Computed values

## Ba₃SeTe₂ (space group #164)
LDA results
electron effective mass m*: 0.36 m_e

## NbNiSi₂ (space group #129), (100)-oriented surface, 8.9 Å film
GGA-PBEsol results
surface energy γ: 2.6 J m-2

## CaAgF4 (space group I4/mcm), Br substituting for F, 1 in 16
GGA-PBEsol results
remark: doubtful: it relaxed to a cell whose proportions differ from the given one's by over 8%
electronic DOS in a window of about ±0.4 eV centered on the Fermi energy: 0.431 states/eV per atom

## CaGa₅Sc₄ (space group #123), (110)-oriented surface, 7.1 Å film
HSE results
remark: doubtful
electronic DOS in a window of about ±0.2 eV centered on the Fermi energy: 0.588 states/eV per atom